{"compound": "Ni2AgCuBa2F12", "space_group": "No. 5", "method": "MS0", "magnetic moment per atom [μ_B/atom]": 0.22}
{"compound": "Ir2Co3Ag", "space_group": "P3m1", "method": "DFT-HSE06", "magnetic moment per atom [μ_B/atom]": 1.17}
{"compound": "(010) Cr2MnAg2S6 surface", "space_group": "No. 12", "system": "15.4 Å film", "method": "DFT-r2SCAN", "magnetic moment per atom [μ_B/atom]": 0.82}
{"compound": "Au2MnMg", "system": "(110)-oriented slab, about 9 Å thick", "method": "N12", "magnetic moment per atom [μ_B/atom]": 0.95}
{"compound": "VHf2Te6", "space_group": "No. 12", "method": "DFT-PBEsol", "magnetic moment per atom [μ_B/atom]": 0.18}
{"compound": "CdV2Cl6", "space_group": "No. 12", "method": "DFT-r2SCAN", "remark": "not the ground state", "magnetic moment per atom [μ_B/atom]": 0.67}
{"compound": "CuCoTi2", "space_group": "No. 99", "method": "DFT-r2SCAN", "magnetic moment per atom [μ_B/atom]": 0.27}
{"compound": "(100) Cu4Ni4Pd surface", "space_group": "No. 139", "system": "7.6 Å film", "method": "r2SCAN+rVV10", "magnetic moment per atom [μ_B/atom]": 0.27}
{"compound": "MgAgAs-type SnAuTm", "method": "DFT-r2SCAN", "magnetic moment per atom [μ_B/atom]": 0.56}
{"compound": "AlCoGe", "space_group": "No. 129", "method": "optB86b-vdW", "magnetic moment per atom [μ_B/atom]": 0.15}
{"compound": "ZnCu2O4", "space_group": "No. 227", "method": "DFT-r2SCAN", "magnetic moment per atom [μ_B/atom]": 0.57}
{"compound": "GaCo2Ir", "space_group": "No. 216", "method": "DFT-r2SCAN", "magnetic moment per atom [μ_B/atom]": 0.95}